At the DFT (r2SCAN) level, La2Rh3Si (R-3m) shows a bulk modulus of 134 GPa.
At the r2SCAN+rVV10 level, HgS₂O₆F₂ (P-3, No. 147) shows an electrons per atom (filled shells, F 2p) of 5.4 and a band centre from the valence band top (filled shells, F 2p) of -5.07 eV.
According to r2SCAN+rVV10, BaAs₂Te₂Se₆ (P-1, No. 2) has a band centre from the valence band top (filled shells, Te 5s) of -11.41 eV, an electrons per atom (filled shells, Te 5p) of 3.7, a band centre from the valence band top (filled shells, Te 5p) of -3.65 eV, an electrons per atom (filled shells, Se 4p) of 4.5 and a band centre from the valence band top (filled shells, Se 4p) of -2.59 eV.
According to DFT (r2SCAN), TiP₄ (C2/c, No. 15) has a log moment slope with log volume of 4.85 and a hydrostatic bulk modulus of 90.5 GPa.
According to DFT (r2SCAN), NbFr₃F₇ (Cm, No. 8) has a net magnetic moment of 0.09 μB/atom.
According to DFT (r2SCAN), the 193Ir Mössbauer parameters of Sn₂IrSr (P2₁/m, No. 11) has an isomer shift against Ir metal (Ir) of 0.13 mm/s.
At the DFT (r2SCAN) level, Au₃Pd₂Mn (Fddd, No. 70) shows a states at the Fermi level of 0.32 per eV per atom.
At the DFT (r2SCAN) level, AlTb (Pbcm, No. 57) shows a mean Bader charge (Tb) of 1.16 e and a mean Bader charge (Al) of -1.16 e.
According to r2SCAN+U, NiVO3 (P-1) has a distance to the next valence band of its spin of 0.20 eV.
According to r2SCAN+rVV10, C₁₀H₉BrN₂O₃ (P-1, No. 2) has an electron density of states mass of 9.3 m_e, an effective density of conduction states at 300 K of 7.1e+20 per cm³, a distance to the next conduction band of 0.01 eV, a hole mass of 3.3 m_e, a hole density of states mass of 5.9 m_e and an effective density of valence states at 300 K of 3.6e+20 per cm³.
According to r2SCAN+rVV10, Se (Cc, No. 9) has a mean Bader charge (Se) of 0.00 e.
According to r2SCAN+rVV10, Cr₂ScRb₃Se₆ (C2/m, No. 12) has a mean Bader charge (Rb) of 0.77 e, a mean Bader charge (Sc) of 1.82 e, a mean Bader charge (Cr) of 1.30 e and a mean Bader charge (Se) of -1.12 e.
According to DFT (r2SCAN), Mo₂WTa₂Ti₄ (P-1, No. 2) has a width of hyperbolic range of 0.00 eV and a mean interband ε2 from 800 to 2500 nm of 58.
At the r2SCAN+rVV10 level, SnSr₂BaSe₄ (Imma, No. 74) shows a mean electron effective mass of 0.36 m_e.
According to DFT (r2SCAN), MgSiAsP (Cc, No. 9) has a mean electron effective mass of 0.36 m_e.
At the DFT (r2SCAN) level, GaIrNiMg (F-43m, No. 216) shows a volume of 13.4 Å³/atom.